Calculated properties

DD-RSH-CAM run on ordered GeSe₀.₂₅S₀.₇₅ (space group P1̄), Pt atom occupying a Ge lattice site, ordered alloy, Wyckoff position 2i with 2 S and 1 Se neighbors at an average distance of 2.48 Å (remark: spin-orbit coupling matters here, and is left out; less sure for a partly filled d or f shell) finished: (0/2-) CTL above the VBM = 0.86 eV, (0/2-) CTL below the CBM = 0.71 eV
r2SCAN meta-GGA run on antiferrodistortive TiSrO₃, Re atom occupying a Ti lattice site, μ_tot(q = +2) = 1 μB, μ_tot(q = +1) = 2 μB (remark: depends on the cell's size; may include a distortion of the host itself; this method missed its lab check) finished: (2+/1+) CTL above the VBM = 1.77 eV, (2+/1+) CTL below the CBM = 0.53 eV
r2SCAN meta-GGA run on bixbyite In₂O₃ (space group Ia3̄), defect pair of a H interstitial defect and a C atom occupying an O lattice site, μ_tot(q = 0) = 1 μB, μ_tot(q = -1) = 0 μB (remark: one charge is never the lowest (negative U); this method missed its lab check) finished: acceptor ionization energy (0/1-) = 1.62 eV, (0/1-) CTL below the CBM = 0.05 eV
DD-RSH-CAM run on YAl3N4 (space group Cm), Br on N's site, an ordered alloy, on the 2a site with 4 Al neighbours at a mean 2.02 Å (remark: a lower state may be missing; a less sure level; may be too shallow) finished: (2+/1+) CTL above the VBM = 3.64 eV, (2+/1+) CTL below the CBM = 0.62 eV
DD-r2SCAN run on diamond cubic Si (space group Fd-3m), C on Si's site next to interstitial Fe, net spin 3 μB at charge +1 and 2 μB at charge 0, in a metastable form at charge +1 (remark: the pair isn't bound at some charges) finished: (1+/0) CTL above the VBM = 0.51 eV, donor ionization energy (1+/0) = 0.63 eV
r2SCAN meta-GGA run on c-BN, B vacancy, μ_tot(q = 0) = 3 μB, μ_tot(q = -1) = 2 μB (remark: this method missed its lab check) finished: acceptor ionization energy (0/1-) = 1.66 eV, (0/1-) CTL below the CBM = 3.33 eV
HSE06 hybrid DFT run on As2Se3 (space group C2/m), interstitial Co (remark: a lower state may be missing; less sure for a partly filled d or f shell; this method missed its lab check) finished: (2+/1+) CTL above the VBM = 0.43 eV, (2+/1+) CTL below the CBM = 0.59 eV
HSE06 hybrid DFT run on ZnGaInO₄ (space group P2/m), defect pair of an O interstitial and an Al atom occupying a Ga lattice site, ordered-cation model, N↑ − N↓ equivalent to 1 μB at q = +1 and 0 μB at q = 0 finished: (1+/0) CTL above the VBM = 0.74 eV, donor ionization energy (1+/0) = 2.28 eV